Computed values

formula  symmetry  system  theory  remark  result
KNaMg2Si4O10F2  C2/m  free holes  r²SCAN with spin–orbit coupling  The holes are so heavy that they may hop rather than move in bands, which the calculation assumes  Seebeck coefficient at 900 K and a carrier concentration of 1e+18 cm⁻³ 857 μV/K; Seebeck coefficient at 900 K and a carrier concentration of 1e+19 cm⁻³ 659 μV/K; Seebeck coefficient at 900 K and a carrier concentration of 1e+20 cm⁻³ 461 μV/K; Seebeck coefficient at 900 K and a carrier concentration of 1e+21 cm⁻³ 266 μV/K
AlWO4  C2/m  at T = 300 K  r²SCAN+U  -  percentage ratio of third-order to harmonic forces under classical thermal sampling 12; percentage share of four-phonon interactions in the scattering of heat-conducting phonons 2; percentage of κ_lat carried by phonon coherences 1
Bi2S3  C2/m  -  r²SCAN+rVV10 and r²SCAN  -  ν of the strongest IR band 104 cm⁻¹; intensity of the strongest IR band 1395 km/mol; total integrated IR intensity 4393 km/mol; ωLO,max 290 cm⁻¹
YMn7O12  Im-3  -  r²SCAN+U  has imaginary modes  minimum phonon frequency (negative if imaginary) -65 cm⁻¹
SrCuBi  P63/mmc  electrons  r²SCAN with spin–orbit coupling  The undoped crystal's own electrons and holes change the coefficient by 10 μV/K or more up to 10²⁰ per cm³ at 300 K, up to 10²¹ at 600 K and up to 10²¹ at 900 K, and the second set's often at heavier doping and lower temperature too. Those values hang on the overlap, and on giving electrons and holes the same relaxation time. r2SCAN can close a real gap  highest power factor normalised by the relaxation time at 300 K 25 ×10¹⁰ W/(m K² s); highest power factor normalised by the relaxation time at 600 K 71 ×10¹⁰ W/(m K² s); highest power factor normalised by the relaxation time at 900 K 100 ×10¹⁰ W/(m K² s)
LaCo3O6  C2/m  at T = 600 K  r²SCAN+U  -  phonon thermal conductivity 14 W/(m·K); phonon thermal conductivity of the isotopically pure crystal 14 W/(m·K); κ_lat (grain size 100 nm) 12 W/(m·K); phonon thermal diffusivity Dph 4.4 mm²/s; CV 3.25 MJ/(m³ K); heat-capacity-weighted anharmonic linewidth-to-frequency ratio in percent 1.3
arsenopyrite-type rhodium diphosphide  P2_1/c  -  r2SCAN  -  electron–LO-phonon coupling constant αe 0.293; electron-polaron binding energy Eb 13 meV; polaron-renormalized electron effective mass 1.8 mₑ; ⟨ħω_LO⟩ 45 meV
Li4Ca2MgSi2N6  C2/m  free holes  HSE06 with spin–orbit coupling  -  Seebeck coefficient at 600 K and a carrier concentration of 1e+18 cm⁻³ 772 μV/K; Seebeck coefficient at 600 K and a carrier concentration of 1e+19 cm⁻³ 574 μV/K; Seebeck coefficient at 600 K and a carrier concentration of 1e+20 cm⁻³ 377 μV/K; Seebeck coefficient at 600 K and a carrier concentration of 1e+21 cm⁻³ 186 μV/K
ordered GaSb0.5P0.5  P-4m2  free holes  r²SCAN with spin–orbit coupling  The undoped crystal's own electrons and holes change the coefficient by 10 μV/K or more up to 10¹⁸ per cm³ at 600 K and up to 10¹⁹ at 900 K, and the second set's often at heavier doping and lower temperature too. Those values, of which some even have their sign reversed, hang on the gap, and on giving electrons and holes the same relaxation time. r2SCAN usually makes a gap too narrow. HSE06 gives these bands a gap of 0.68 eV  Seebeck coefficient at 900 K and a carrier concentration of 1e+18 cm⁻³ -18 μV/K; Seebeck coefficient at 900 K and a carrier concentration of 1e+19 cm⁻³ 304 μV/K; Seebeck coefficient at 900 K and a carrier concentration of 1e+20 cm⁻³ 205 μV/K; Seebeck coefficient at 900 K and a carrier concentration of 1e+21 cm⁻³ 95 μV/K
Sr5P4  Cmce  at T = 300 K  r²SCAN+rVV10  -  lattice thermal conductivity along the a axis 2.1 W/(m·K); κL along b 2.0 W/(m·K); κL,c 2.4 W/(m·K)
Ag2TiTeO6  R3  at 300 K  r2SCAN  -  frequency at which the normalised accumulated lattice thermal conductivity for 100 nm crystallites reaches 50% 58 cm⁻¹; frequency at which the normalised accumulated lattice thermal conductivity for 100 nm crystallites reaches 90% 311 cm⁻¹
AuSb2S2  P2_1/m  free holes  HSE06 with spin–orbit coupling  -  Seebeck coefficient at 300 K and a carrier concentration of 1e+18 cm⁻³ 2 μV/K; Seebeck coefficient at 300 K and a carrier concentration of 1e+19 cm⁻³ 2 μV/K; Seebeck coefficient at 300 K and a carrier concentration of 1e+20 cm⁻³ 2 μV/K; Seebeck coefficient at 300 K and a carrier concentration of 1e+21 cm⁻³ 2 μV/K
Li2MgIn  Fm-3m  -  r2SCAN  -  TCR at 300 K 0.38 % per K; resistivity ρ at T = 77 K 1.4 μΩ·cm; lowest 8 nm nanowire resistivity among the three axes at 300 K 20 μΩ·cm; current-weighted carrier mean free path ℓ (300 K) 14 nm; transport relaxation time τtr (Drude model, 300 K) 12 fs; electronic thermal conductivity LσT at 300 K (Wiedemann–Franz) 82 W/(m·K)
Zr3AlO  Cmcm  -  r2SCAN  -  Tc assuming an effective Coulomb repulsion μ* of 0.10 1.0 K; Tc assuming an effective Coulomb repulsion μ* of 0.16 0.16 K
NdTeCl  P4/nmm  -  r²SCAN+rVV10  -  vibrational free energy F_vib at T = 50 K 24 meV atom⁻¹; vibrational free energy F_vib at T = 100 K 19 meV atom⁻¹; vibrational free energy F_vib at T = 200 K -5 meV atom⁻¹; vibrational free energy F_vib at T = 298 K -40 meV atom⁻¹; vibrational free energy F_vib at T = 600 K -192 meV atom⁻¹; vibrational free energy F_vib at T = 1000 K -452 meV atom⁻¹
PrRhIn  P-62m  -  r2SCAN  -  ΔSC (no 4f moments) 0.33 meV; relative spread of the superconducting gap, neglecting 4f magnetic moments 38 %; London penetration depth λL without 4f magnetic moments 75 nm; ξ (no 4f moments) 150 nm; electronic heat capacity coefficient renormalised by electron-phonon coupling 8.4 mJ/(K² mol of formula units); spin-summed Fermi-level DOS 0.72 per eV per atom